DFT results

With DFT (PBEsol), we obtain for monoclinic Bi2Sn2SeTe4 in Cm, no. 8 a mean distance d_avg of the 6 nearest atoms from the Bi site of 3.089 Å.
Calculations on monoclinic BiAuCl4 in C2/m, no. 12 with PBE+D3(BJ) yield a mean distance d_avg of the 6 nearest atoms from the Bi site of 2.742 Å.
With DFT (PBEsol), we obtain for monoclinic BiLiO3 in P21/c, no. 14 a mean distance d_avg of the 6 nearest atoms from the Bi site of 2.132 Å.
With DFT (PBE), we obtain for monoclinic Ge2Bi2STe4 in Cm, no. 8 a mean distance d_avg of the 6 nearest atoms from the Bi site of 3.113 Å.
Calculations on monoclinic Ta2Nb2AsBi3 in C2, no. 5 with DFT (LDA) yield a mean distance d_avg of the 6 nearest atoms from the Bi site of 2.812 Å.
With DFT (PBEsol), we obtain for monoclinic BiInOF5 in C2/m, no. 12 a mean distance d_avg of the 6 nearest atoms from the Bi site of 2.169 Å.
With PBE+D3(BJ), we obtain for monoclinic BiCuCl4 in C2/m, no. 12 a mean distance d_avg of the 6 nearest atoms from the Bi site of 2.730 Å.
Calculations on monoclinic BiNbO5 in Cc, no. 9 with DFT (PBE) yield a mean distance d_avg of the 6 nearest atoms from the Bi site of 2.146 Å.
Calculations on monoclinic Bi6S2Se3Te4 in Cm, no. 8 with PBE+D3(BJ) yield a mean distance d_avg of the 6 nearest atoms from the Bi site of 3.012 Å.
With DFT (PBEsol), we obtain for monoclinic Bi4CuAu3 in P2/m, no. 10 a mean distance d_avg of the 6 nearest atoms from the Bi site of 2.944 Å.